DFT results

formula & system & method & remark & result \\
\hline
slab of hexagonal wurtzite GaN(0001) in contact on both sides with the Zr-terminated surface of short-circuited ZrB$_{2}$(0001) electrodes & single-domain film of 8 cation layers, abrupt interfaces, AlB$_{2}$-type ZrB$_{2}$ coherently strained to the film & PBEsol on r²SCAN+rVV10 geometries & the same calculation in r2SCAN+rVV10 missed its lab check; carriers spilled into the film in r2SCAN+rVV10, so barriers and fields reflect a pinned band edge, not the interface; includes any change in the interface's bonding & change in electron barrier height on polarisation reversal (pointing away from the electrode minus towards it) -1.38 eV \\
substitutional W on the Ir site at the Σ3 (112)[1$\bar{1}$0] symmetric tilt grain boundary of CsCl-type IrAl & areal solute density 1/0.88 nm⁻² & DFT (r2SCAN) & not checked against measurements & energy change on moving the solute from a substitutional site in bulk IrAl to the most stable segregation site -0.25 eV \\
W (110), bare & reaction [C2H3O2]* + Zr(NMe2)4 → NMe2* + [C2H3O2]Zr(NMe2)3* (Zr(NMe2)4 = tetrakis(dimethylamido)zirconium) at a full inhibitor layer of acetic acid (bound by AcOH → C2H3O2* + ½ H2; 7.4 per nm²), 1.48 nm² supercell, gas pressure 10 Pa & transition-state theory on rev-vdW-DF2//r²SCAN+rVV10 & not checked against measurements; from a constrained structure, not a true saddle; the final products' energy is unknown; with estimated vibrations & common logarithm of the net per-site reaction rate in s⁻¹ at 150 °C, competition from other reactions ignored -90.0; common logarithm of the net per-site reaction rate in s⁻¹ at 250 °C, competition from other reactions ignored -74.2; common logarithm of the net per-site reaction rate in s⁻¹ at 350 °C, competition from other reactions ignored -63.4 \\
aqueous reaction with reactants H$_{2}$O and SiH(OH)$_{2}$(SiH$_{3}$) and products Si(OH)$_{3}$(SiH$_{3}$) and H$_{2}$ & undissociated solutes at 1 mol L⁻¹ in pure water, no explicit solvent molecules & PBE0-D3(BJ)/SMD//B3LYP-D4 & checked against only a few measurements & reaction free energy at 25 °C -84.4 kJ mol⁻¹ \\